According to HSE06 on r2SCAN geometries, a Zn atom (bonded to 4 O; 3.54 Å from the defect) at interstitial H (charge +1; as a hydroxyl; nearest metals Zn at 2.6 Å, In at 2.7 Å, In at 2.8 Å, Ga at 3.2 Å and Ga at 3.2 Å) in a-InGaZnO4 at a low density of 5.53 g/cm³ (remark: such values missed their lab check; a learned potential made the glass; includes a lasting rearrangement of the glass) has a ⁶⁷Zn NQCC (C_Q) of 21.6 MHz. At the rev-vdW-DF2//r2SCAN+rVV10 level, the reaction Ga (adatom) + In (top layer) → Ga (top layer) + In (adatom) (an adatom's exchange into the top layer) on InN(11-20) clean surface (1.40 nm² supercell) (remark: not checked against measurements) shows an Ea from an intermediate of 1.06 eV, an energy barrier of the reverse step of 2.16 eV and a max(Ej − Ei) over all states i and later states j of the reaction path of 1.10 eV. At the r2SCAN+rVV10 level, one Cl2 molecule in porous organosilica glass (SiCOH) with Me/Si = 2/3 (simulation cell: Si27C18O45H54) (at the migration bottleneck of one glass model, centred 2.44 Å from the nearest atom before gas insertion, tightest contact 2.81 Å from guest Cl to host H) (remark: not checked against measurements; the glass is a bond-switching model; for the intact gas, which may also react with the glass) shows an activation energy for permeation, from the gas phase to the top of the easiest path through the glass of -0.23 eV, an activation energy for diffusion, from the most stable site to the top of the easiest path through the glass of 0.26 eV and a ZPE correction to the activation energy of permeation of 0.02 eV. At the scalar-relativistic MP2 level, a neutral P atom interacting with a neutral Mn atom in vacuum (lowest-lying state found, measured from the free-atom dissociation limit) (remark: not checked against measurements) shows an energy relative to the separated atoms at R = 0.5 Å of 773.4 eV, an energy relative to the separated atoms at R = 0.6 Å of 452.1 eV, an energy relative to the separated atoms at R = 0.7 Å of 276.5 eV, an energy relative to the separated atoms at R = 0.8 Å of 165.1 eV, an energy relative to the separated atoms at R = 0.9 Å of 96.88 eV and an energy relative to the separated atoms at R = 1 Å of 57.30 eV. According to r2SCAN+rVV10, tetragonal (P42/nmc) Hf0.75Zr0.25O2 with uncompensated O vacancies on 3.12% of the O sites (0 GPa, Hf24Zr8O62 quasirandom supercell, single configuration) has a Z*(Hf), mean of 5.37 e, a Z*(Zr), mean of 4.83 e and a Z*(O), mean of -2.70 e. According to optB88-vdW//rev-vdW-DF2, the surface reaction SiHOCH(CH2N(CH3)2)(CH3)(ads) → SiOCH(CH2N(CH3)2)(CH3)(ads) + H(ads) on Ni(111) (remark: not checked against measurements) has a reaction energy with each species adsorbed separately of -0.37 eV. According to PBEsol ΔSCF on r2SCAN geometries, a Ta atom (bonded to 1 O at 2.02 Å and 5 N at 2.14 to 2.34 Å; bonded to the added O; 4.3 Å into the electrode from the electrode's outer plane) at interstitial O (3.3 Å into the electrode from the electrode's outer plane) in a stack of amorphous Al2O3 film with TaN(001) top and bottom electrodes and 4.8 × 10¹⁴ cm⁻² of extra oxygen (remark: atoms' shifts narrowly missed their lab check; one small model of the interface; the stack has a lower, rebuilt form; includes a wider rearrangement of the stack) has a Ta 4f binding-energy shift from gaseous TaF5 (Fermi-level reference for the solid, vacuum-level reference for the gas) of -11.35 eV, an EB(Ta 4f) − mean EB(Ta 4f, defect-free electrode interior) of -0.07 eV, a Ta 4f core-level shift in the initial-state approximation, relative to the average for atoms inside the electrode in the absence of the defect of -0.10 eV and a final-state contribution to the Ta 4f core-level shift relative to the mean line inside the electrode without the defect of 0.03 eV. At the RPBE on rescaled r2SCAN geometries level, a free-standing (100) slab, 0.45 nm thick, of cubic rhodium aluminide in Pm-3m (3 atomic layers, Al-terminated on both sides, T = 300 K, transport along [010]) (remark: not checked against measurements; the relaxation wasn't fully converged; functionals differ widely on its moments) shows a Sharvin conductance per unit width with EF shifted by -0.2 eV of 5.55 G₀/nm, a Sharvin conductance per unit width with EF shifted by -0.1 eV of 6.23 G₀/nm, a Sharvin conductance per unit width with EF shifted by +0.1 eV of 7.17 G₀/nm and a Sharvin conductance per unit width with EF shifted by +0.2 eV of 7.61 G₀/nm. According to r2SCAN ΔSCF, an O atom (neighbours Ga at 1.94 Å (which has 5 O), Zn at 1.98 Å (4 O), In at 2.29 Å (5 O), In at 2.33 Å (5 O); 2.51 Å from the defect) at an O vacancy holding one H (charge +1; as H on metal; the missing O was bonded to 1 In, 1 Ga and 1 Zn; nearest metals Ga at 1.7 Å, Zn at 2.1 Å, In at 2.1 Å, In at 3.6 Å and In at 3.8 Å) in amorphous phase of In-Ga-Zn-O with 2:1:1 cation stoichiometry (remark: not checked against measurements; a learned potential made the glass; without the cell's charged background, about 0.2 eV higher per unit of positive charge) has an O 1s chemical shift in binding energy, referenced to the average of all O sites in the defect-free film of -0.05 eV. According to r2SCAN on HSE06 geometries, P on Si's site next to P on Si's site in alpha-quartz SiO2 in P3221 (charge +1, spin 1/2, about C1 symmetry, nucleus: O with 1 P at 1.57 Å and 1 Si at 1.65 Å, 1.57 Å from the atom with the most spin) (remark: this charge is never the stable one) has an eQV_zz/h at the ¹⁷O nucleus of -7.46 MHz and a spin density integrated over the atom's Voronoi cell of 0.039 electrons. At the hybrid DFT (HSE06) level, Va_Si in orthorhombic disilicon dinitride oxide in Cmc2_1 (charge -3, spin 1/2, about C1 symmetry, nucleus: Si with 2 O at 1.67 Å and 2 N at 1.67 to 1.74 Å, part of the defect, 1.67 Å from the atom with the most spin) shows a spin density integrated over the atom's Voronoi cell of 0.010 electrons, a PAW-sphere s spin population of the atom of -0.003 electrons, a Np↑ − Np↓ in the atom's PAW sphere of -0.002 electrons and a d-projected spin magnetization within the atom's PAW sphere of 0.008 electrons. At the ωB97X-D3(BJ) level, gaseous Sc(OMe)3 (name: trimethoxoscandium) shows a distance from the scandium centre to a ligand oxygen atom of 1.876 Å and an oxygen–scandium–oxygen angle of 120 degrees.